Calculated properties

With r2SCAN-L, we obtain for trigonal Co₉B₂CSn₃ (space group P-3m1) a density of states within about 0.4 eV of the Fermi level of 0.818 states/eV per atom.

With r2SCAN+rVV10, we obtain for the neutral point defect Vac_Sn (site 2 of 3) in trigonal HfSn₃S₄Se₄ (space group P3m1) (36 atoms per supercell) a calculated widest gap near the Fermi level of 0.771 eV and a calculated gap between filled and empty levels of 0.771 eV.

With HSEsol, we obtain for the trigonal TlCdSbCl₆(11-20) surface (space group P312) (thickness t = 10.2 Å) an electron affinity of 3.44 eV.

With DFT-HSE06, we obtain for the (110) surface of TiTaMo2 (space group P4mm) (6.7 Å film) a calculated band gap of 0.00 eV.

Calculations on a neutral Ir vacancy in Y2IrNiB2N2 (space group P-4m2) (32-atom cell) with PBEsol+DMFT yield a largest lasting moment of a d shell in the paramagnet of 0.038 μB and a largest instantaneous moment of a d shell of 1.045 μB.

Calculations on orthorhombic SrCaHgP₂ (space group Cmc2₁) with DFT-HSE06 yield a calculated band gap of 1.17 eV.

Calculations on the tetragonal CaScTaIr₂(100) surface (space group I-4m2) (thickness t = 6.5 Å) with DFT-PBEsol yield a work function of 3.84 eV.

Calculations on the point defect Ta_Zr (next to 6 Te) in trigonal Zr₃Se₂Te₄ (space group P-3m1) (1 of 12 replaced) with r2SCAN+D3(BJ) yield a density of states within about 0.4 eV of the Fermi level of 0.302 states/eV per atom.

Calculations on trigonal BaCa₂P₂ (space group P-3m1) with GW (G0W0 from r2SCAN) yield a calculated widest gap near the Fermi level of 2.370 eV and a calculated gap between filled and empty levels of 2.370 eV.

With DFT-r2SCAN, we obtain for cubic Sc₆In₂N (space group Fm-3m) a volume of 20.3 Å³ per atom.

With DFT-HSE06, we obtain for the neutral point defect Vac_In in cubic Ni₆In₂N (space group Fm-3m) (36-atom simulation cell, with respect to the elemental phases) (remark: doubtful: it includes the strain energy of another functional's geometry) a formation energy of 2.41 eV.

With DFT-HSE06, we obtain for monoclinic FeTeSe (space group P2/m) a calculated widest gap near the Fermi level of 0.380 eV and a calculated gap between filled and empty levels of 0.380 eV.